DFT results

formula, system, theory, remark, quadrupole coupling C_Q of ⁷¹Ga [MHz]
amorphous InGaZnO4 of low density (4.75 g/cm³), "Ga atom (bonded to 4 O; 3.74 Å from the defect) at interstitial H (charge -1; as a hydroxyl; nearest metals Zn at 2.6 Å, In at 2.8 Å, In at 2.8 Å, Zn at 2.9 Å and Zn at 3.1 Å)", HSE06 on r2SCAN geometries, "such values missed their lab check; a learned potential made the glass; it may ionize in a larger cell; metals trap two of the electrons, and in HSE06 such forms are almost never as stable as charge +1", -18.7